HSE06 predicts that the (10-11) surface of Y2Ni2Se in R-3m (13.4 Å film) has a magnetic moment of 0.10 μB/atom.

HSE06 gives the tetragonal CeTiGe (1 0 0) surface in #129 (4.0 Å thick) a magnetic moment of 0.74 μB/atom.